Simulation summary

crystal, space group, case, functional, remark, D(E) averaged from about 0.2 eV below to about 0.2 eV above E_F [states/eV per atom]
Cr₂CO(112̄0) surface, "P6̄m2, hexagonal", 6.8 Å thick, AM05, doubtful, 0.909